[r2SCAN meta-GGA] hexagonal Ni3ZrGe2 in P63/mmc, neutral Ni vacancy (VNi) (7-fold site), 36-atom supercell: average outward displacement of the defect's nearest neighbors = -0.111 Å, maximum host-atom displacement Δr_max = 0.170 Å
[DFT-LDA] Ga3InSe4, substitutional Si on the Ga site (SiGa) (site 1 of 3) in a sheet, with 5.56% silicon (remark: doubtful): work function φ = 3.97 eV
[HSE06 hybrid DFT] gallium nitride, (110) surface slab, ~8 Å thick: electron affinity (EA) = 4.79 eV
[r2SCAN+SOC] hexagonal IrHfGe in P63mc, neutral Hf on the Ge site (HfGe), 36-atom supercell, elemental reference states (remark: doubtful: it includes the strain energy of another functional's geometry): formation energy E_f = 0.77 eV
[DFT-LDA] rhombohedral CuLi4Cl5 in R3m, neutral Li vacancy (VLi) (site 1 of 4), 40-atom supercell, elemental reference states (remark: doubtful: it includes the strain energy of another functional's geometry): formation energy E_f = 3.81 eV
[HISS] Ti2IrAl3 in P63/mmc, Ag substituting for Ir, 1 in 6: density of states N(E) averaged over approximately EF ± 0.4 eV = 0.284 states/eV per atom, spin polarization ratio near the Fermi energy = 22.03 %, largest single-site spin moment (m_max) = 1.247 Bohr magnetons
[DFT (PBEsol)] tetragonal Zn2WTi5(1 0 0) surface in I4/mmm, 6.8 Å slab: density of states N(E) averaged over approximately EF ± 0.2 eV = 1.413 states/eV per atom
[HISS] orthorhombic SnHfGe2O8(0 1 0) surface in Imm2, 9.9 Å slab: calculated band gap = 4.49 eV